At the r2SCAN+rVV10 level, MnSb(10-11) (P6$_3$/mmc) covered by NbB(001) (Cmcm) shows a work of separation of 3.08 J/m², a shortest distance across of 2.17 Å and a contact potential of -0.153 eV.

At the r2SCAN+rVV10 level, a rhombohedral LiCoO2(10-14)/orthorhombic BaTiO3(100) stack shows a work of separation of 2.59 J/m², a shortest distance across of 1.94 Å and an interface dipole of -0.244 eV.

At the r2SCAN+rVV10 level, LaMg(100) (Pm-3m) covered by Ti$_9$Se$_2$(010) (Pbam) shows a work of separation of 1.79 J/m², a shortest distance across of 2.75 Å and a contact potential of 1.58 eV.

At the r2SCAN+rVV10 level, LaP(100) (Fm-3m) covered by PtGe$_2$(110) (Pnnm) (remark: this method failed a lab check: work of separation) shows a work of separation of 1.51 J/m².

According to r2SCAN+rVV10, CaIn$_2$P$_2$(0001) (P6$_3$/mmc) covered by La$_2$O$_3$(0001) (P-3m1) has a work of separation of 0.600 J/m², a shortest distance across of 2.83 Å and an interface dipole of -1.10 eV.

According to r2SCAN+rVV10, ZnV$_2$O$_6$(001) (C2/m) covered by V$_2$C(010) (Pbcn) (remark: this method failed a lab check: work of separation) has a work of separation of 3.40 J/m².

According to r2SCAN+rVV10, Cu(110) (Fm-3m) covered by NiGe(101) (Pnma), coincidence cell 2 has a work of separation of 3.13 J/m², a shortest distance across of 2.36 Å and a contact potential of 0.417 eV.

According to r2SCAN+rVV10, Pd(111) on Mo-terminated MoC(0001) has a work of separation of 4.81 J/m², a work of adhesion (at most twice the metal's surface energy) of 3.78 J/m², a contact angle of 0 degrees and a spacing of 2.23 Å.

At the r2SCAN+rVV10 level, SrTiO$_3$(110) (Pm-3m) covered by CaSnO$_3$(10-14) (R-3) shows a work of separation of 1.77 J/m², a shortest distance across of 2.04 Å and an interface dipole of 0.368 eV.

At the r2SCAN+rVV10 level, P63/mmc WS2(0001) on C2/c Ta2O5(100) shows a work of separation of 0.392 J/m², a shortest distance across of 2.98 Å and an interface dipole of -0.203 eV.

At the r2SCAN+rVV10 level, TaN(100) (Fm-3m) covered by Tc(10-10) (P6$_3$/mmc) shows a work of separation of 3.70 J/m², a shortest distance across of 2.14 Å and a contact potential of 1.57 eV.

According to r2SCAN+rVV10, Ag$_3$AsSe$_3$(11-20) (R3c) covered by TiSi$_2$(021) (Cmcm) (remark: this method failed a lab check: work of separation) has a work of separation of 1.34 J/m².